Compound & Space group & Functional & Result \\
\hline
Ba3Mg2Cu2As4 & P-3m1 & DFT (PBEsol) & Voigt–Reuss–Hill shear modulus 36.52 GPa; VRH-averaged elastic modulus E 89.55 GPa; elastic constant C$_{11}$ 106.4 GPa; elastic constant C$_{12}$ 32.78 GPa; elastic constant C$_{13}$ 30.33 GPa \\
NbFe3Te4 & P-43m & PET-OMat-S (machine-learned potential) & Voigt–Reuss–Hill shear modulus 8.89 GPa; VRH-averaged elastic modulus E 23.70 GPa; elastic constant C$_{11}$ 34.20 GPa; elastic constant C$_{12}$ 18.46 GPa; elastic constant C$_{44}$ 9.64 GPa; VRH Poisson's ratio 0.333 \\
InKTe & Cmcm, No. 63 & PET-MAD-S 1.6 (machine-learned potential) & Voigt–Reuss–Hill shear modulus 12.61 GPa; VRH-averaged elastic modulus E 31.87 GPa; VRH Poisson's ratio 0.263; isotropic aggregate V$_P$ 3.040 km s⁻¹; speed of sound (shear waves, polycrystal) 1.724 km s⁻¹; elastic Debye temperature θ$_D$ 171.7 K \\
Al$_2$CS & I-42d, No. 122 & DFT (PBEsol) & Voigt–Reuss–Hill shear modulus 66.76 GPa; VRH-averaged elastic modulus E 168.2 GPa; elastic constant C$_{11}$ 174.5 GPa; elastic constant C$_{12}$ 85.49 GPa; elastic constant C$_{13}$ 90.63 GPa \\
TlPdSr & P-62m, No. 189 & r2SCAN meta-GGA & Voigt–Reuss–Hill shear modulus 22.16 GPa; VRH-averaged elastic modulus E 58.54 GPa; elastic constant C$_{11}$ 80.36 GPa; elastic constant C$_{12}$ 41.88 GPa; elastic constant C$_{13}$ 43.76 GPa; elastic constant C$_{33}$ 71.83 GPa \\
Li$_3$BrI$_2$ & Imm2, No. 44 & DFT-LDA & Voigt–Reuss–Hill shear modulus 4.60 GPa; VRH-averaged elastic modulus E 12.76 GPa; VRH Poisson's ratio 0.388; isotropic aggregate V$_P$ 2.680 km s⁻¹; speed of sound (shear waves, polycrystal) 1.149 km s⁻¹ \\
Ga4PAs3 & Amm2 & r2SCAN meta-GGA & Voigt–Reuss–Hill shear modulus 49.99 GPa; VRH-averaged elastic modulus E 123.1 GPa; VRH Poisson's ratio 0.231; Vickers hardness H$_V$ from an empirical formula 7.548 GPa; isotropic aggregate V$_P$ 5.333 km s⁻¹ \\
Pt$_3$CoNb$_4$Si$_4$ & Pm, No. 6 & MACE-MPA-0 (machine-learned potential) & Voigt–Reuss–Hill shear modulus 102.9 GPa; VRH-averaged elastic modulus E 272.6 GPa; VRH Poisson's ratio 0.325; isotropic aggregate V$_P$ 6.136 km s⁻¹; speed of sound (shear waves, polycrystal) 3.124 km s⁻¹; elastic Debye temperature θ$_D$ 424.4 K \\